Calculated properties

At the hybrid DFT (HSE06) level, Li$_3$UO$_4$ (I4/mmm) ([100] axis strained uniaxially by +2%) shows a theoretical band gap of 3.5 eV.
At the optB88-vdW level, SiSbSe$_3$ (R$\bar{3}$) shows a hole mass (harmonic mean over directions) of 0.244 m_e.
According to hybrid DFT (HSE06), Ba6SiGeO2 (Imm2) (at 2 GPa) has a theoretical smallest direct gap of 0.273 eV.
At the DFT (r2SCAN) level, Pt$_2$CuAl (P4/mmm) shows a density of states within about 0.2 eV of the Fermi level of 0.183 states/eV per atom, a mean Fermi velocity of 6.297 10⁵ m/s, a shear modulus (Hill average) of 91.87 GPa, a Young's modulus (Hill average) of 241.9 GPa, an elastic constant C11 of 330.8 GPa and an elastic constant C12 of 152.1 GPa.
At the PET-MAD-S 1.6 (machine-learned potential) level, MgAgP (P4/nmm) shows a volume of 18 Å³ per atom.
According to BEEF-vdW, ScFBrI (R3m) (remark: doubtful) has a hole mass (harmonic mean over directions) of 0.668 m_e.
According to HISS, AlB2-type zirconium diboride (P6/mmm) ([0001], [1$\bar{1}$00] shear strain component = +1.5%) has a lowest optical phonon at the zone centre (negative if imaginary) of 472.2 cm⁻¹.
According to DFT-PBEsol, Mg2Sc6C (Fm-3m) has a Poisson's ratio (Hill average) of 0.308.
According to CAM-B3LYP, Cd$_3$Be$_2$SeTe$_4$ (I$\bar{4}$m2) has a theoretical smallest direct gap of 4.299 eV.
At the PET-MAD-S 1.6 (machine-learned potential) level, Tl3In2Cl2Br3 (Cm) shows a volume of 35 Å³ per atom.
According to DFT (r2SCAN), platinum monoboride (Pnma) has a theoretical band gap of 0.0 eV.
At the DFT (r2SCAN) level, CaMg$_5$N$_4$ (C2) shows a mean electronic relative permittivity of 5.669 and a long-wavelength refractive index (mean over directions) of 2.381.